Simulation summary

Calculations on La3YO6 (P3m1, no. 156) (ε = -3% along [1-100], all other strain components zero) with HSE06@PBE yield a theoretical band-gap energy of 5.81 eV.
Calculations on KAlTi2O6 (Amm2, no. 38) with r2SCAN0 yield a theoretical band-gap energy of 5.76 eV.